Simulation summary

crystal, space group, case, experimental value, method, remark, result
Ge4Hf10SbSi8Te, Pmm2, -, -, r2SCAN, -, Wulff shape elongation 1.15; Wulff shape flatness 4.35; fraction of the Wulff shape covered by the predominant {hkl} family 70 %; nanoparticle formation energy (size 5 nm) -0.566 eV/atom
(10-11) IrLiPt3Zn3 surface, R-3m, -, -, RPBE, -, C adsorption energy (RPBE) 2.08 eV
BO3Tl, Pnma, -, -, r2SCAN+rVV10, -, D_calc 7.47 g/cm^3; E_compound − E_competing phases 49 meV per atom; cohesion energy 5.15 eV/atom
Ga14O20S, P-1, -, -, HSE06, -, atomic volume 10.9 Å³ per atom
CsNaO, R-3m, "scheme: MBD-FI, parts: layers", -, HSE06+TS (on r2SCAN+rVV10's structures), unreliable with an alkali metal, interlayer binding energy at the HSE06+TS level 238.1 meV/Å²
α-PbO2-type O2Sn, Pbcn, -, -, the Wannier-Mott model (on r2SCAN's masses and permittivity), by the Wannier-Mott model, calculated E_b of the optical-gap exciton 0.15 eV
Nd2Te3O12, P-3m1, -, -, HSE06, 4f levels left out, calculated electronic band gap 4.09 eV
Br3Ti, Fddd, -, Br3Ti (phase not stated): density 4.4 g/cm³, rev-vdW-DF2, -, D_calc 4.47 g/cm^3; DOS(E_F) 0.62 per eV per atom